Ba₈CrZn₇As₈F₈ [I4̄m2] by r2SCANh → formation energy -2.14 eV/atom
LaCuSe2 [P21/c] by HSE06 hybrid DFT → calculated band gap 1.72 eV
Ba₃O [Cmme], (011)-oriented surface by DFT-LDA → surface energy 0.28 J/m2
TaAu₅ [P4/mmm], face: (0 0 1) by a learned potential, on slabs that it relaxed and DFT didn't → mean surface energy of the equilibrium shape, from slabs that a learned potential relaxed and DFT didn't 1.75 J/m², share of the equilibrium shape on its main form of face, from slabs that a learned potential relaxed and DFT didn't 39 %, flatness of the equilibrium shape, from slabs that a learned potential relaxed and DFT didn't 1.16, elongation of the equilibrium shape, from slabs that a learned potential relaxed and DFT didn't 1, sphericity of the equilibrium shape, from slabs that a learned potential relaxed and DFT didn't 0.95, share of the equilibrium shape on {001}, from slabs that a learned potential relaxed and DFT didn't 17 %
Cu₂HgSnTeSe₃ [Cm] by the study of doping limits (r2SCAN+rVV10, against HSE06's band edges) → n-type doping limit below the conduction-band bottom -0.241 eV, p-type doping limit above the valence-band top -0.10 eV
Pr₂Hf₂O₇ pyrochlore by r2SCAN meta-GGA → formation energy -3.78 eV/atom
ordered GeTe₀.₅Se₀.₅ [R3̄m], (101̄4)-oriented surface by the study of adsorption in HSE06+D4 (starting from r2SCAN+rVV10's structures) → adsorption energy of S by HSE06+D4 0.38 eV
YAgSnSb [P4/nmm], (103)-oriented surface by r2SCAN meta-GGA → surface energy 0.77 J/m2
BaPtSn₃ [I4mm] by r2SCAN+rVV10 → formation energy -0.76 eV/atom
LaGaTe₂ [R3̄m], (0001)-oriented surface by HSE06, as a correction to r2SCAN+rVV10 → ionisation energy by HSE06 at the most stable face 4.08 eV, electron affinity by HSE06 3.29 eV
SrCaS2 [P4/mmm] by HSE06 hybrid DFT → calculated least direct gap 3.44 eV
Ti₃TaIn₂ [Cmmm] by r2SCAN+rVV10 (remark: the magnetic order is undecided) → magnetic moment 0.00 μB/atom
CuCdGaS₃ [Cm] by HSE06 with spin-orbit coupling where it matters, at 300 K → density-of-states mass of the holes in HSE06 1.93 mₑ
TbVO₃ [Pnma], (121)-oriented surface by r2SCAN+rVV10 (remark: 4f levels left out) → semilocal electron affinity 3.63 eV, semilocal ionisation energy 4.18 eV
Ga35VN36 [P3m1] by r2SCAN meta-GGA (remark: the magnetic order is undecided) → magnetic moment 0.03 μB/atom
MgCd₂Te₃ [I4̄m2] by r2SCAN+rVV10 → formation energy -0.69 eV/atom